{"formula": "Zr2IrAuSn2", "sg": "R3m, #160", "case": "(11-20)-oriented surface, 6.8 Å film", "xc": "DFT-PBE", "remark": "doubtful: it includes the strain energy of another functional's geometry", "γ_surf [J/m^2]": 1.6}
{"formula": "TiPdSi", "sg": "F-43m, #216", "case": "(110)-oriented surface, 10.3 Å film", "xc": "WC", "remark": "doubtful: it includes the strain energy of another functional's geometry", "γ_surf [J/m^2]": 2.3}